* CdZn2Te3 (space group P3m1), Au substituting for Zn (site 1 of 2), 1 in 8: PBEsol+D3 calculated widest gap near the Fermi level 0.679 eV, calculated gap between filled and empty levels 0.000 eV
* ilmenite cadmium metastannate(11$\bar{2}$0) surface (space group #148), film thickness 11.0 Å: r2SCAN ionization energy 7.05 eV
* orthorhombic lanthanum scandate, Ti dopant on a Sc site, dopant: Ti, 25%: PBE+U net spin moment of the cell 1 μB, largest spin moment on one atom 0.821 μB
* trigonal ordered Mg$_{0.5}$Hg$_{0.5}$O(11$\bar{2}$0) surface (space group #156), film thickness 5.1 Å: PBEsol calculated smallest direct gap 1.679 eV